amorphous multicomponent oxide with In, Ga and Zn cations in a mole ratio of 3:1:2, O atom (bonded to 3 In; to 4 In without the defect; 3.61 Å from the defect) at an O vacancy with one H 2.0 Å away (charge -1; as H on metal; the missing O was bonded to 3 In; the metals nearest to the vacant site are In at 1.7 Å, In at 1.7 Å, In at 2.2 Å, Ga at 3.6 Å and Ga at 3.6 Å)
functional: r2SCAN
remark: such values missed their lab check; a learned potential made the glass; metals trap two of the electrons, and in HSE06 such forms are almost never as stable as charge +1
C_Q (e²qQ/h) of ¹⁷O: 3.22 MHz
η$_{Q}$: 0.83

low-density amorphous structure of InGaZnO$_{4}$ at 5.53 grams per cubic centimetre, O atom (bonded to 1 In and 3 Zn; 2.79 Å from the defect) at an O vacancy with one H 4.3 Å away (charge +1; as H on metal; the missing O was bonded to 3 Ga and 1 Zn; the metals nearest to the vacant site are Ga at 2.1 Å, Zn at 2.2 Å, Ga at 2.4 Å, Ga at 2.5 Å and Ga at 3.1 Å)
functional: HSE06 on r²SCAN geometries
remark: such values missed their lab check; a learned potential made the glass; the structure isn't a minimum in HSE06
C_Q (e²qQ/h) of ¹⁷O: -2.23 MHz

amorphous ternary oxide containing indium and zinc in a mole ratio of 2 to 1, O atom (bonded to 2 In and 2 Zn; 3.71 Å from the defect) at interstitial H (charge -1; as a hydroxyl; nearest metals Zn at 2.5 Å, In at 2.5 Å, Zn at 2.5 Å, In at 2.9 Å and Zn at 3.1 Å)
functional: r2SCAN
remark: such values missed their lab check; a learned potential made the glass; it may ionize in a larger cell; metals trap two of the electrons, and in HSE06 such forms are almost never as stable as charge +1
C_Q (e²qQ/h) of ¹⁷O: 2.20 MHz
η$_{Q}$: 0.27

amorphous ternary oxide containing gallium and zinc in a mole ratio of 5 to 1, O atom (bonded to 3 Ga and 1 Zn at 1.92 to 2.25 Å), defect-free, melt-quenched sample 4
functional: r2SCAN
remark: such values missed their lab check; a learned potential made the glass
C_Q (e²qQ/h) of ¹⁷O: -2.62 MHz
η$_{Q}$: 0.33

amorphous ternary oxide containing gallium and zinc in a mole ratio of 1 to 1, O atom (bonded to 1 Ga and 3 Zn; to 1 Ga and 2 Zn without the defect; 2.97 Å from the defect) at interstitial H (charge -1; as H on metal; nearest metals Zn at 1.6 Å, Zn at 1.8 Å, Ga at 3.1 Å, Ga at 3.2 Å and Zn at 3.3 Å)
functional: HSE06 on r²SCAN geometries
remark: such values missed their lab check; a learned potential made the glass; usually not the lowest form at this charge
C_Q (e²qQ/h) of ¹⁷O: 3.53 MHz

amorphous multicomponent oxide with In, Ga and Zn cations in a mole ratio of 1:4:1, O atom (bonded to 2 In and 1 Ga; 3.50 Å from the defect) at an O vacancy (charge +2; the missing O was bonded to 2 Ga and 1 Zn; nearest metals Zn at 2.0 Å, Ga at 2.3 Å, Ga at 2.6 Å, In at 3.0 Å and Ga at 3.7 Å)
functional: HSE06 on r²SCAN geometries
remark: such values missed their lab check; a learned potential made the glass; includes a lasting rearrangement of the glass
C_Q (e²qQ/h) of ¹⁷O: 6.40 MHz

amorphous multicomponent oxide with In, Ga and Zn cations in a mole ratio of 2:3:1, O atom (bonded to 1 In, 1 Ga and 1 Zn; 3.24 Å from the defect) at interstitial H (charge -1; as a hydroxyl; nearest metals Ga at 2.3 Å, Zn at 2.5 Å, Zn at 2.8 Å, Ga at 2.9 Å and In at 2.9 Å)
functional: r2SCAN
remark: such values missed their lab check; a learned potential made the glass; it may ionize in a larger cell; metals trap two of the electrons, and in HSE06 such forms are almost never as stable as charge +1
C_Q (e²qQ/h) of ¹⁷O: 4.87 MHz
η$_{Q}$: 0.77

amorphous ternary oxide containing gallium and zinc in a mole ratio of 2 to 1, O atom (bonded to 2 Ga and 1 Zn at 1.84 to 1.93 Å), defect-free, melt-quenched sample 5
functional: HSE06 on r²SCAN geometries
remark: such values missed their lab check; a learned potential made the glass
C_Q (e²qQ/h) of ¹⁷O: 4.58 MHz

amorphous ternary oxide containing indium and gallium in a mole ratio of 1 to 5, O atom (bonded to 3 Ga at 1.87 to 1.92 Å), defect-free, melt-quenched sample 6
functional: HSE06 on r²SCAN geometries
remark: such values missed their lab check; a learned potential made the glass
C_Q (e²qQ/h) of ¹⁷O: 4.92 MHz

amorphous multicomponent oxide with In, Ga and Zn cations in a mole ratio of 1:1:4, O atom (bonded to 1 Ga and 2 Zn; 3.66 Å from the defect) at interstitial H (charge -1; as a hydroxyl; nearest metals Zn at 2.5 Å, Zn at 2.5 Å, In at 2.7 Å, Zn at 2.7 Å and Zn at 2.8 Å)
functional: r2SCAN
remark: such values missed their lab check; a learned potential made the glass; metals trap two of the electrons, and in HSE06 such forms are almost never as stable as charge +1; includes a lasting rearrangement of the glass
C_Q (e²qQ/h) of ¹⁷O: 3.88 MHz
η$_{Q}$: 0.78

amorphous In-Ga-Zn oxide (In:Ga:Zn = 1:2:1), O atom (bonded to 1 In and 2 Ga at 1.82 to 2.04 Å), defect-free, quenched sample 8
functional: HSE06 on r²SCAN geometries
remark: such values missed their lab check; a learned potential made the glass; the sign means little, as η is near 1
C_Q (e²qQ/h) of ¹⁷O: 3.80 MHz

amorphous multicomponent oxide with In, Ga and Zn cations in a mole ratio of 10:1:1, O atom (bonded to 3 In; 3.11 Å from the defect) at an O vacancy holding one H (charge -1; as H on metal; the missing O was bonded to 4 In; nearest metals In at 2.0 Å, In at 2.0 Å, In at 2.5 Å, In at 2.5 Å and Zn at 3.4 Å)
functional: HSE06 on r²SCAN geometries
remark: such values missed their lab check; a learned potential made the glass; it may ionize in a larger cell; metals trap two of the electrons, and in HSE06 such forms are almost never as stable as charge +1
C_Q (e²qQ/h) of ¹⁷O: 4.16 MHz

amorphous Ga2O3, O atom (neighbours Ga at 1.81 Å (which has 4 O), Ga at 1.92 Å (5 O), Ga at 2.09 Å (4 O); 2.53 Å from the defect) at an O vacancy with one H 3.0 Å away (charge -1; as H on metal; the missing O was bonded to 3 Ga; the metals nearest to the vacant site are Ga at 1.0 Å, Ga at 1.8 Å, Ga at 2.5 Å, Ga at 3.0 Å and Ga at 3.2 Å)
functional: r2SCAN
remark: such values missed their lab check; a learned potential made the glass; metals trap two of the electrons; includes a lasting rearrangement of the glass
C_Q (e²qQ/h) of ¹⁷O: -4.23 MHz
η$_{Q}$: 0.68

amorphous ternary oxide containing indium and gallium in a mole ratio of 3 to 1, O atom (of a hydroxyl; neighbours Ga at 1.95 Å (which has 6 O), In at 2.18 Å (6 O); H at 0.984 Å; 0.98 Å from the defect) at two interstitial H from a split H2 (charge 0; as one H on metal and a hydroxyl; the metals nearest to either H are In at 1.9 Å, In at 2.4 Å, Ga at 2.4 Å, In at 2.5 Å and In at 2.9 Å)
functional: LAK on r²SCAN geometries
remark: such values missed their lab check; a learned potential made the glass
C_Q (e²qQ/h) of ¹⁷O: 5.98 MHz
η$_{Q}$: 0.85

amorphous In-Zn oxide (In:Zn = 1:2), O atom (bonded to 1 In and 3 Zn at 1.96 to 2.06 Å), defect-free, quenched sample 4
functional: HSE06 on r²SCAN geometries
remark: such values missed their lab check; a learned potential made the glass; the sign means little, as η is near 1
C_Q (e²qQ/h) of ¹⁷O: -2.39 MHz

amorphous multicomponent oxide with In, Ga and Zn cations in a mole ratio of 3:2:1, O atom (bonded to 3 Ga; 3.88 Å from the defect) at interstitial H (charge -1; as a hydroxyl; nearest metals Ga at 2.4 Å, In at 2.8 Å, In at 3.0 Å, In at 3.2 Å and Ga at 3.2 Å)
functional: HSE06 on r²SCAN geometries
remark: such values missed their lab check; a learned potential made the glass; it may ionize in a larger cell; metals trap two of the electrons, and in HSE06 such forms are almost never as stable as charge +1; includes a lasting rearrangement of the glass
C_Q (e²qQ/h) of ¹⁷O: 5.22 MHz

amorphous In-Ga-Zn oxide (In:Ga:Zn = 1:3:6), O atom (bonded to 1 In, 1 Ga and 2 Zn; 2.67 Å from the defect) at an O vacancy (charge 0; the missing O was bonded to 1 In, 1 Ga and 2 Zn; nearest metals In at 1.6 Å, Ga at 1.9 Å, Zn at 2.1 Å, Zn at 2.1 Å and Zn at 3.5 Å)
functional: HSE06 on r²SCAN geometries
remark: such values missed their lab check; a learned potential made the glass
C_Q (e²qQ/h) of ¹⁷O: -2.12 MHz

amorphous In-Ga oxide (In:Ga = 2:1), O atom (bonded to 3 In and 1 Ga at 1.84 to 2.65 Å), defect-free, quenched sample 5
functional: HSE06 on r²SCAN geometries
remark: such values missed their lab check; a learned potential made the glass
C_Q (e²qQ/h) of ¹⁷O: -3.59 MHz

amorphous ternary oxide containing indium and gallium in a mole ratio of 1 to 2, O atom (bonded to 3 Ga; 3.91 Å from the defect) at interstitial H (charge -1; as a hydroxyl; nearest metals Ga at 2.3 Å, Ga at 2.5 Å, In at 2.5 Å, Ga at 2.9 Å and In at 3.0 Å)
functional: LAK on r²SCAN geometries
remark: such values missed their lab check; a learned potential made the glass; metals trap two of the electrons, and in HSE06 such forms are almost never as stable as charge +1; includes a lasting rearrangement of the glass
C_Q (e²qQ/h) of ¹⁷O: 5.52 MHz

amorphous multicomponent oxide with In, Ga and Zn cations in a mole ratio of 4:1:1, O atom (bonded to 3 In and 1 Zn; 2.83 Å from the defect) at an O vacancy (charge 0; the missing O was bonded to 2 In, 1 Ga and 1 Zn; nearest metals Zn at 1.7 Å, Ga at 1.7 Å, In at 2.4 Å, In at 2.4 Å and Ga at 3.3 Å)
functional: r2SCAN
remark: such values missed their lab check; a learned potential made the glass
C_Q (e²qQ/h) of ¹⁷O: 4.14 MHz
η$_{Q}$: 0.24

amorphous multicomponent oxide with In, Ga and Zn cations in a mole ratio of 2:1:3, O atom (bonded to 1 In and 2 Ga at 1.81 to 2.16 Å), defect-free, melt-quenched sample 4
functional: r2SCAN
remark: such values missed their lab check; a learned potential made the glass
C_Q (e²qQ/h) of ¹⁷O: 4.52 MHz
η$_{Q}$: 0.33

amorphous In2O3, O atom (bonded to 3 In at 2.04 to 2.17 Å) (the lower in coupling of 2 such), defect-free, quenched sample 7
functional: HSE06 on r²SCAN geometries
remark: such values missed their lab check; a learned potential made the glass
C_Q (e²qQ/h) of ¹⁷O: 5.23 MHz

amorphous multicomponent oxide with In, Ga and Zn cations in a mole ratio of 3:1:1, O atom (bonded to 3 In and 1 Ga; 3.91 Å from the defect) at an O vacancy holding one H (charge +1; as H on metal; the missing O was bonded to 4 In; nearest metals In at 2.1 Å, In at 2.2 Å, In at 2.6 Å, In at 2.6 Å and In at 3.7 Å)
functional: LAK on r²SCAN geometries
remark: such values missed their lab check; a learned potential made the glass
C_Q (e²qQ/h) of ¹⁷O: 1.91 MHz

amorphous ternary oxide containing indium and zinc in a mole ratio of 5 to 1, O atom (bonded to 3 In and 1 Zn at 2.01 to 2.28 Å), defect-free, melt-quenched sample 6
functional: r2SCAN
remark: such values missed their lab check; a learned potential made the glass
C_Q (e²qQ/h) of ¹⁷O: -1.79 MHz
η$_{Q}$: 0.65